Formula	System	Functional	Remark	Bond distance of the new Si-N bond in the final state [Å]
a-Si3N4 with an areal density of 4.3 per nm² for NH2 and 4.3 per nm² for NH	reaction N-H* + SiMe2(NMe2)2 → N-SiMe2(NMe2)* + HNMe2 (SiMe2(NMe2)2 = bis(dimethylamino)dimethylsilane), 1.16 nm² periodic slab model	r2SCAN+rVV10	its edge-sharing tetrahedra may be unusually reactive; one patch of a glass that a learned potential made; the slab has a lower form	1.75